Computed values

wet-etch step in which HF in water breaks the Ge-Si bond of the SiGe cluster model Ge(SiH3)2F-SiH3, associative attack at 1 molar etchant, with 3 more water molecules included explicitly | ωB97M-V/C-PCM//B3LYP-D4 (remark: this method missed its lab check; ωB97M-V's barriers for Ge and SiGe are far above those from measured etch rates) | Gibbs free energy barrier at 25 °C (largest rise from the reactants or any preceding minimum): 166.2 kJ mol⁻¹ | base-10 logarithm of the per-bond Eyring rate in s⁻¹ at 25 °C and an etchant concentration of 1 mol L⁻¹: -16.3
polar Pca2₁ phase of ZrO2 with 9.38 cat.% Al and 9.38 cat.% V, σ = 0, single SQS configuration, Zr26Al3V3O64 | DFT-PBEsol (remark: not checked against measurements; uncertain, as one strain is very soft) | bulk modulus (Voigt–Reuss–Hill average): 162 GPa | shear modulus (Voigt–Reuss–Hill average): 71 GPa
amorphous HfO2 bearing 6.7 OH groups per square nanometer, Sn atom (in C8H25N4Sn; bonded to 4 N, and to 2 O of the surface) of reacted Sn(NMe2)4 (turned into C8H25N4Sn (with H from the slab, on Hf and O)), 0.84 nm⁻² coverage | HSE06 ΔSCF on r2SCAN+rVV10 geometries (remark: not checked against measurements; one small patch, and a learned potential made the glass; other products may be lower) | core-level Sn 3d5/2 binding-energy shift (relative to Sn bonded to 4 N in gaseous Sn(NMe2)4): -0.28 eV
monoclinic (P21/c) ZrO2 with Gd on 3.12% of the cation sites, Ga on 3.12% of the cation sites and compensating vacancies on 1.56% of the O sites, stress-free, one quasi-random Zr30GdGaO63 cell | DFT-r2SCAN (remark: not checked against measurements) | energy above the polar orthorhombic phase (Pca2_1): -42.2 meV per formula unit
gas-phase reaction Al(tBu)3 → AlH(tBu)2 + Me2C=CH2 | CCSD(T)//PBE0-D3(BJ) (remark: the same calculation in ωB97M-V missed its lab check) | single-step barrier height in enthalpy at 298 K: 128.0 kJ mol⁻¹
amorphous Ga-Zn-O with Ga:Zn = 5:1, O atom (bonded to 3 Ga; 2.90 Å from the defect) at an O vacancy holding two H (charge 0; as two H on metals; the missing O was bonded to 3 Ga; nearest metals Ga at 1.6 Å, Ga at 2.0 Å, Ga at 2.1 Å, Ga at 3.5 Å and Ga at 3.5 Å) | DFT-r2SCAN (remark: not checked against measurements; a learned potential made the glass; with the core hole its sign may differ) | O 1s binding energy shift without final-state effects, relative to the O average in the defect-free film: -0.15 eV | initial-state chemical shift of the O 1s XPS binding energy from the same atom's defect-free value: -0.36 eV
Ga-doped tetragonal (P42/nmc) Hf0.5Zr0.5O2 with Ga on 12.5% of cation sites and compensating vacancies on 3.12% of O sites, +2% biaxial strain relative to the polar phase's (001) plane, lowest-energy orientation for this phase, one Hf14Zr14Ga4O62 SQS cell | DFT-PBEsol (remark: the same calculation in r2SCAN+rVV10 missed its lab check; the tetragonal cell is distorted, and is tetragonal only on average) | mean strain-clamped static permittivity, electronic plus ionic: 28.4 | clamped out-of-plane static dielectric constant with the c axis lying in the film plane: 29.5 | smallest principal value of εr^S (static): 20.1 | intermediate principal component of the static permittivity tensor (clamped): 28.7 | maximum principal value of the clamped static dielectric tensor (constant strain): 36.5
GeO2/Ge(111) stack, Ge atom (bonded to 1 O at 1.80 Å and 3 Ge at 2.44 to 2.49 Å; 1.0 Å into the Ge from the interface) in a stack | PBEsol ΔSCF on HSE06 geometries (remark: atoms' shifts narrowly missed their lab check; one small model of the interface) | EB − ⟨EB⟩ for Ge 2p (average taken inside the Ge layer): 0.45 eV | ΔEB(Ge 2p, initial state) relative to the Ge interior mean: 0.13 eV | final-state contribution to the Ge 2p core-level shift relative to the mean line inside the germanium: 0.32 eV